According to r2SCAN meta-GGA, Pd on Si's site at the perfect 60° dislocation in Si (Fd-3m) (Burgers vector 1/2⟨110⟩, line along ⟨110⟩, glide plane (111), core structure: glide set, with a 5/7 ring and its core atoms paired along the line, one defect per 15.4 Å of line) has a distance from Pd to its nearest atom (in the bulk, charge 0) of 2.34 Å, a Löwdin charge of Pd (in the bulk, charge 0) of 0.38 e and a relaxation volume (in the bulk, charge 0) of -2.1 Å³.